{"compound": "α-cristobalite SiO2(101) slab with 4.9 single Si–OH groups per square nanometer of surface", "system": "reaction O-Sn(OMe)3* + NH3 → O-Sn(NH2)(OMe)2* + MeOH (co-reactant's ligand exchange; following O-H* + Sn(OMe)4 → O-Sn(OMe)3* + MeOH; the grafted Sn is bonded to one O and one OH of the surface), 1.63 nm² cell", "method": "RPBE//r2SCAN+rVV10", "remark": "r2SCAN+rVV10 missed its lab check on barriers", "activation barrier (from the adsorbed state) [eV]": 0.47, "transition-state energy (relative to the separated reactants) [eV]": -0.08, "reverse barrier (from the adsorbed products) [eV]": 0.05, "overall barrier (largest rise from any state to a later one, desorption included) [eV]": 0.65}